DFT results

Within HSE, antimony at the aluminum position in magnesium aluminum oxide spinel (Fd-3m, No. 227) is found to have a r_min(Sb–O), charge state q = 0 of 2.19 Å, a Δr(Sb) from the lattice site, q = 0 of 0.01 Å, a r_min(Sb–O), charge state q = -2 of 2.24 Å, a Δr(Sb) from the lattice site, q = -2 of 0.01 Å, a r_min(Sb–O), charge state q = -3 of 2.34 Å and a Δr(Sb) from the lattice site, q = -3 of 0.07 Å.